First-principles data

formula & symmetry & method & result \\
\hline
Tl$_2$PdF$_5$ & P4/mmm & DFT (r2SCAN) & distance to the next valence band of its spin 0.94 eV \\
CaCuMg$_{14}$O$_{16}$ & Pmmm & DFT (r2SCAN) & distance to the next valence band of its spin 0.65 eV \\
Ca2CuFeO3Se & P4/nmm & DFT (r2SCAN) & distance to the next valence band of its spin 0.00 eV \\
SnVSbO6 & P42nm & r2SCAN+U & distance to the next valence band of its spin 0.00 eV \\
Ca$_2$CuO$_2$Br$_2$ & I4/mmm & r2SCAN+rVV10 & distance to the next valence band of its spin 0.70 eV \\
IrH2Cl6 & C2/c & r2SCAN+rVV10 & distance to the next valence band of its spin 0.11 eV \\
CoFeTa$_4$O$_{12}$ & Cmmm & r2SCAN+U & distance to the next valence band of its spin 0.90 eV \\
EuZrF$_7$ & P2$_1$ & DFT (r2SCAN) & distance to the next valence band of its spin 0.00 eV; distance to the valence top of the other spin 1.15 eV \\
GdBO3 & C2/c & DFT (r2SCAN) & distance to the next valence band of its spin 0.05 eV \\
Ba$_2$CuSn$_2$F$_{14}$ & C2/c & DFT (r2SCAN) & distance to the next valence band of its spin 0.00 eV; distance to the valence top of the other spin 0.41 eV \\
Na$_2$TlMnO$_4$ & P2/m & r2SCAN+U & distance to the next valence band of its spin 0.93 eV \\
CrLuBa$_{3}$S$_{6}$ & R$\bar{3}$c & r2SCAN+rVV10 & distance to the next valence band of its spin 0.00 eV \\
MgFe$_4$(PO$_4$)$_4$ & P-1 & r2SCAN+U & distance to the next valence band of its spin 1.28 eV \\
Cs$_2$ReI$_4$Br$_2$ & C2/m & r2SCAN+rVV10 & distance to the next valence band of its spin 0.08 eV \\
Cs$_4$La$_3$PuS$_8$ & R-3m & r2SCAN+rVV10 & distance to the next valence band of its spin 0.12 eV; distance to the valence top of the other spin 1.52 eV \\
C16H22Ce2O14P4 & P-1 & r2SCAN+rVV10 & distance to the next valence band of its spin 0.00 eV; distance to the valence top of the other spin 2.38 eV \\
Li6CoOF6 & C2/m & r2SCAN+U & distance to the next valence band of its spin 0.59 eV \\
cubic perovskite KVF$_3$ & - & r2SCAN+U & distance to the next valence band of its spin 0.00 eV \\
FrGdZnS$_3$ & Cmcm & r2SCAN+rVV10 & distance to the next valence band of its spin 0.00 eV \\
TlPdF$_3$ & Pm-3m & DFT (r2SCAN) & distance to the next valence band of its spin 0.00 eV \\
SrCeO$_2$Br & Cmc2$_1$ & r2SCAN+U & distance to the next valence band of its spin 0.00 eV; distance to the valence top of the other spin 2.82 eV \\
KCoUN$_3$ & P2$_1$/m & DFT (r2SCAN) & distance to the next valence band of its spin 0.11 eV \\
Rb$_2$LiRuCl$_6$ & P-3m1 & r2SCAN+rVV10 & distance to the next valence band of its spin 0.01 eV \\
C9H3FMn2O6 & C2/c & r2SCAN+rVV10 & distance to the next valence band of its spin 0.08 eV \\
Cs$_2$NpSe$_3$ & C2/m & r2SCAN+rVV10 & distance to the next valence band of its spin 0.02 eV \\
Cs2MnTe2 & Ibam & r2SCAN+rVV10 & distance to the next valence band of its spin 0.05 eV \\
ZnNiTe$_3$O$_8$ & C2 & r2SCAN+U & distance to the next valence band of its spin 0.03 eV \\
Li$_2$CaNpS$_4$ & I-4m2 & DFT (r2SCAN) & distance to the next valence band of its spin 0.11 eV \\
Ba2Ti6O13 & C2/m & r2SCAN+U & distance to the next valence band of its spin 0.04 eV \\
MnFe$_2$I$_8$ & C2/m & r2SCAN+U+rVV10 & distance to the next valence band of its spin 0.01 eV \\
YMoO$_3$ & Pnma & r2SCAN+U & distance to the next valence band of its spin 0.00 eV \\
RbAgMnSe$_2$ & Cmme & r2SCAN+rVV10 & distance to the next valence band of its spin 0.00 eV \\